Computed values

Q: What does r²SCAN give for the (100) surface of Rb2NiS2 (Immm) (10.3 Å film)?
A: The average nearest-neighbour interatomic distance is 2.571 angstrom, the film thickness (nucleus to nucleus) is 9.407 angstrom and the shortest nearest-neighbor distance is 2.034 angstrom.

Q: What does HSE give for the (001) surface of Tl2ZnF4 (I4/mmm) (20.7 Å film)?
A: The average nearest-neighbour interatomic distance is 2.283 angstrom, the film thickness (nucleus to nucleus) is 18.45 angstrom and the shortest nearest-neighbor distance is 1.977 angstrom.

Q: What does HSE give for monoclinic FeBi$_2$F$_8$ (010) (#12) (d$_{slab}$ = 3.7 Å)?
A: The average nearest-neighbour interatomic distance is 2.056 angstrom, the film thickness (nucleus to nucleus) is 2.701 angstrom and the shortest nearest-neighbor distance is 1.947 angstrom.

Q: What does GGA-PBEsol give for cubic TiW$_2$Mn (110) (#216) (d$_{slab}$ = 4.3 Å)?
A: The average nearest-neighbour interatomic distance is 2.440 angstrom, the film thickness (nucleus to nucleus) is 2.282 angstrom and the shortest nearest-neighbor distance is 2.393 angstrom.

Q: What does r²SCAN give for orthorhombic VCr (010) (#65) (d$_{slab}$ = 10.4 Å)?
A: The average nearest-neighbour interatomic distance is 2.455 angstrom, the film thickness (nucleus to nucleus) is 8.414 angstrom and the shortest nearest-neighbor distance is 2.437 angstrom.

Q: What does r²SCAN give for tetragonal YTi$_2$S$_4$I (101) (#123) (d$_{slab}$ = 4.1 Å)?
A: The average nearest-neighbour interatomic distance is 2.414 angstrom, the film thickness (nucleus to nucleus) is 2.580 angstrom and the shortest nearest-neighbor distance is 2.229 angstrom.

Task: estimate the GGA-PBEsol result for hexagonal CeGa$_2$ (11$\bar{2}$0) (#191) (d$_{slab}$ = 4.2 Å).
Answer: average nearest-neighbour interatomic distance 2.728 angstrom, film thickness (nucleus to nucleus) 2.318 angstrom and shortest nearest-neighbor distance 2.524 angstrom

Q: What does HSE give for monoclinic RuInO$_4$ (001) (#13) (d$_{slab}$ = 10.4 Å) (remark: not the ground state)?
A: The average nearest-neighbour interatomic distance is 1.903 angstrom, the film thickness (nucleus to nucleus) is 9.359 angstrom and the shortest nearest-neighbor distance is 1.771 angstrom.

Task: estimate the r²SCAN result for cubic MgYScAl (110) (#216) (d$_{slab}$ = 7.5 Å).
Answer: average nearest-neighbour interatomic distance 3.039 angstrom, film thickness (nucleus to nucleus) 5.639 angstrom and shortest nearest-neighbor distance 2.995 angstrom

Q: What does r²SCAN give for trigonal BaFeTeO$_6$ (11$\bar{2}$0) (#149) (d$_{slab}$ = 7.6 Å)?
A: The average nearest-neighbour interatomic distance is 1.937 angstrom, the film thickness (nucleus to nucleus) is 7.876 angstrom and the shortest nearest-neighbor distance is 1.649 angstrom.

Task: estimate the GGA-PBEsol result for tetragonal MnCu$_4$S$_5$ (100) (#82) (d$_{slab}$ = 8.1 Å).
Answer: average nearest-neighbour interatomic distance 2.144 angstrom, film thickness (nucleus to nucleus) 6.684 angstrom and shortest nearest-neighbor distance 2.038 angstrom

Task: estimate the r²SCAN result for the (110) surface of Au8Ge (I4/mmm) (18.5 Å film).
Answer: average nearest-neighbour interatomic distance 2.817 angstrom, film thickness (nucleus to nucleus) 16.65 angstrom and shortest nearest-neighbor distance 2.664 angstrom

Task: estimate the GGA-PBEsol result for a (100) film of IrPTe (roughly 10 angstroms thick, using the ordered phase's crystallographic axes, outermost tellurium atoms replaced by selenium).
Answer: average nearest-neighbour interatomic distance 2.340 angstrom, geometric thickness (center to center of the outermost atoms) 7.771 angstrom and nearest-neighbor distance between a substituted site and the rest of the film 2.351 angstrom

Task: estimate the HSE result for the (11-20) surface of KGeVCl6 (P312) (9.8 Å film).
Answer: average nearest-neighbour interatomic distance 2.418 angstrom, film thickness (nucleus to nucleus) 10.27 angstrom and shortest nearest-neighbor distance 2.199 angstrom

Task: estimate the r²SCAN result for the (100) surface of Sc2Pd2Sn (P4/mbm) (15.0 Å film).
Answer: average nearest-neighbour interatomic distance 2.756 angstrom, film thickness (nucleus to nucleus) 13.30 angstrom and shortest nearest-neighbor distance 2.650 angstrom

Task: estimate the r²SCAN result for the (001) surface of LaIrIn2 (Cmcm) (16.3 Å film).
Answer: average nearest-neighbour interatomic distance 2.817 angstrom, film thickness (nucleus to nucleus) 15.28 angstrom and shortest nearest-neighbor distance 2.753 angstrom